Bi2O3 (bismuth sesquioxide) (P6_4, No. 172) by r2SCAN -> formation enthalpy -1.03 eV atom⁻¹ [experiment: Bi2O3 (monoclinic, P21/c): formation enthalpy -574 kJ/mol (298 K)]
In4AlP5 (indium aluminum phosphide) (I-4, No. 82) by r2SCAN -> formation enthalpy -0.45 eV atom⁻¹
Na2LiVO4 (I-4) by r2SCAN -> formation enthalpy -2.40 eV atom⁻¹
VCr3Ni3 intermetallic (Pm, No. 6), treated as non-magnetic by r2SCAN -> formation enthalpy 0.07 eV atom⁻¹
La3Ru intermetallic (Pnma, No. 62) by r2SCAN -> formation enthalpy -0.25 eV atom⁻¹
CoPtIn (Cmcm) by r2SCAN -> formation enthalpy -0.23 eV atom⁻¹
Bi1 F1 Ni1 O2 (P4mm, No. 99) by r2SCAN+rVV10 -> formation enthalpy -1.61 eV atom⁻¹
VMoC (vanadium molybdenum carbide) (Pmn2_1, No. 31) by r2SCAN -> formation enthalpy -0.38 eV atom⁻¹
NiFe2O4 (diiron nickel tetraoxide) (P4_122, No. 91) by r2SCANh -> formation enthalpy -1.77 eV atom⁻¹ [experiment: NiFe2O4 (Fd-3m): formation enthalpy -1.6057 eV/atom (298 K)]
W3Pb intermetallic (Cmcm, No. 63) by r2SCAN -> formation enthalpy 0.06 eV atom⁻¹
Co2In2Si3 (cobalt indium silicide) (P-3m1, No. 164), treated as non-magnetic by r2SCAN -> formation enthalpy -0.25 eV atom⁻¹
Ti17MnO3 (titanium manganese oxide) (R3m, No. 160) by r2SCAN -> formation enthalpy -0.84 eV atom⁻¹
Bi1 La1 Si1 V3 (Pmm2, No. 25) by r2SCAN -> formation enthalpy -0.59 eV atom⁻¹
Tl6Ba6Hf4IrTa7O36 (P3m1) by r2SCAN -> formation enthalpy -2.88 eV atom⁻¹
ZrAg3Si (zirconium silver silicide) (C2/m, No. 12) by r2SCAN -> formation enthalpy -0.37 eV atom⁻¹
Lu3CuO5 (P63/mcm) by r2SCAN -> formation enthalpy -3.01 eV atom⁻¹
ScAg2Sn intermetallic (Cmcm, No. 63) by r2SCAN -> formation enthalpy -0.31 eV atom⁻¹
Y2Si (yttrium silicide) (Amm2, No. 38) by r2SCAN -> formation enthalpy -0.63 eV atom⁻¹
Sc2FeRu (Fm-3m) by r2SCAN -> formation enthalpy -0.26 eV atom⁻¹
Cu2SO4 (Fddd) by r2SCAN+rVV10 -> formation enthalpy -1.00 eV atom⁻¹ [experiment: formation enthalpy -179.6 kcal/mol, or -1.113 eV/atom (298 K)]
FeNb2O7 (iron niobium oxide) (P-1, No. 2) by r2SCAN+U+rVV10 -> formation enthalpy -2.43 eV atom⁻¹
CaVC (calcium vanadium carbide) (P-1, No. 2) by r2SCAN -> formation enthalpy -0.24 eV atom⁻¹
V2O5 (divanadium pentoxide) (C2/m, No. 12) by r2SCAN+rVV10 -> formation enthalpy -2.49 eV atom⁻¹ [experiment: V2O5 (orthorhombic, Pmmn): formation enthalpy -1551 kJ/mol (298 K)]
Sr3Cd2Pb2 intermetallic (Immm, No. 71) by r2SCAN -> formation enthalpy -0.56 eV atom⁻¹
Sr2Zn2TiN4 (strontium zinc titanium nitride) (P2_1, No. 4) by r2SCAN -> formation enthalpy -0.92 eV atom⁻¹
Ag1 Fe1 Ni1 O5 Sn1 (Pca2_1, No. 29) by r2SCAN+U -> formation enthalpy -1.42 eV atom⁻¹
BiNbO5 (bismuth niobium oxide) (P2_1/c, No. 14) by r2SCAN+rVV10 -> formation enthalpy -1.87 eV atom⁻¹
Sr2Mn2OSe2F2 (I4/mmm) by r2SCAN -> formation enthalpy -2.59 eV atom⁻¹
Ag7 Al1 F27 Fe3 Mg7 O3 (P3, No. 143) by r2SCAN -> formation enthalpy -2.71 eV atom⁻¹
CrNb6O4 (chromium niobium oxide) (P4/mmm, No. 123) by PBEsol -> formation enthalpy -1.43 eV atom⁻¹
LiMn2Zn intermetallic (F-43m, No. 216) by r2SCAN -> formation enthalpy -0.03 eV atom⁻¹
L12 Ni3Pd by PBEsol -> formation enthalpy 0.04 eV atom⁻¹